Simulation summary

When VRuGa [I4mm] is calculated with MACE-MPA-0 (machine-learned potential), the elastic modulus C$_{44}$ is 107.8 GPa, the Voigt-Reuss-Hill Poisson ratio ν$_{VRH}$ is 0.348, the polycrystalline P-wave velocity is 5.690 km s⁻¹, the S-wave velocity of the polycrystalline material is 2.744 km s⁻¹ and the Debye temperature derived from elastic moduli is 383.9 K. We ran PET-MAD-S 1.6 (machine-learned potential) on W2VSi2C5 [P3m1] and found that its elastic modulus C$_{44}$ is 65.58 GPa, its Voigt-Reuss-Hill Poisson ratio ν$_{VRH}$ is 0.323, its polycrystalline P-wave velocity is 6.747 km s⁻¹, its S-wave velocity of the polycrystalline material is 3.453 km s⁻¹ and its Debye temperature derived from elastic moduli is 511.2 K.